{"compound": "ligand redistribution SiBr₄(g) + BCl₃(g) → SiBr₃Cl(g) + BBrCl₂(g)", "method": "ωB97X-D3(BJ)", "Si-Cl distance (new bond in the first product) [Å]": 2.02, "Si-Cl Mayer bond order (new bond in the first product)": 1.26, "Hirshfeld charge on the Si in the first product [e]": 0.28, "B-Br distance (new bond in the second product) [Å]": 1.90, "B-Br Mayer bond order (new bond in the second product)": 1.34, "Hirshfeld charge on the B in the second product [e]": 0.14}
{"compound": "gas-phase protolysis SiH(N(CH3)2)3 + HCl → SiHCl(N(CH3)2)2 + HN(CH3)2", "method": "ωB97X-D3(BJ)", "Si-Cl distance (new bond in the first product) [Å]": 2.08, "Si-Cl Mayer bond order (new bond in the first product)": 1.10, "Hirshfeld charge on the Si in the first product [e]": 0.40, "H-N distance (new bond in the second product) [Å]": 1.01, "H-N Mayer bond order (new bond in the second product)": 0.98}
{"compound": "reactant complex of the gas-phase oxidative addition Rh(Me-amd)(CO)2 + SiH2Cl2 → Rh(Me-amd)(SiH2Cl)Cl(CO)2", "system": "singlet; Me-amd: N,N'-dimethylacetamidinate", "method": "ωB97X-D3(BJ)", "Si-Cl distance (bond that the reaction breaks) [Å]": 2.06, "Si-Cl Mayer bond order (bond that the reaction breaks)": 1.10, "Rh-Si distance (bond that the reaction forms) [Å]": 3.57, "Rh-Si Mayer bond order (bond that the reaction forms)": 0.03, "Rh-Cl distance (bond that the reaction forms) [Å]": 4.88, "Rh-Cl Mayer bond order (bond that the reaction forms)": 0.00}
{"compound": "exit-channel complex of the gas-phase RhCl₃ + Si₂Cl₆ → Rh(SiCl₃)Cl₂ + SiCl₄ silylation", "system": "multiplicity = 1", "method": "ωB97X-D3(BJ)", "Si-Cl distance (bond that the reaction forms) [Å]": 2.05, "Si-Cl Mayer bond order (bond that the reaction forms)": 1.08}
{"compound": "product complex of the vapor-phase ligand redistribution SiH₂ClCH₃ + Al(CH₃)₃ → SiH₂(CH₃)₂ + Al(CH₃)₂Cl", "system": "multiplicity = 1", "method": "ωB97X-D3(BJ)", "Si-Cl distance (bond that the reaction breaks) [Å]": 3.58, "Si-Cl Mayer bond order (bond that the reaction breaks)": 0.02, "Al-C distance (bond that the reaction breaks) [Å]": 3.69, "Al-C Mayer bond order (bond that the reaction breaks)": 0.00, "Si-C distance (bond that the reaction forms) [Å]": 1.86, "Si-C Mayer bond order (bond that the reaction forms)": 1.14}
{"compound": "the transition state of the gas-phase ligand exchange RhHCl2 + SiH4 → RhH2Cl + SiH3Cl", "system": "triplet path", "method": "ωB97X-D3(BJ)", "Si-Cl distance (forming bond) [Å]": 2.41, "Si-Cl Mayer bond order (forming bond)": 0.58}
{"compound": "the transition state of the gas-phase ligand exchange Ti(CH3)Cl3 + SiH2I2 → Ti(CH3)Cl2I + SiH2ClI", "system": "singlet path", "method": "ωB97X-D3(BJ)", "Si-Cl distance (forming bond) [Å]": 2.28, "Si-Cl Mayer bond order (forming bond)": 0.70}
{"compound": "gas-phase TS for protolytic formation of Si(NH₂)₄ from SiCl(NH₂)₃ and NH₃ with release of HCl", "system": "singlet pathway, elementary step 1 of 2", "method": "ωB97X-D3(BJ)", "Si-Cl distance (bond that the reaction breaks) [Å]": 2.66, "Si-Cl Mayer bond order (bond that the reaction breaks)": 0.46, "H-N distance (bond that the reaction breaks) [Å]": 1.03, "H-N Mayer bond order (bond that the reaction breaks)": 0.89, "Si-N distance (bond that the reaction forms) [Å]": 1.90, "Si-N Mayer bond order (bond that the reaction forms)": 0.74}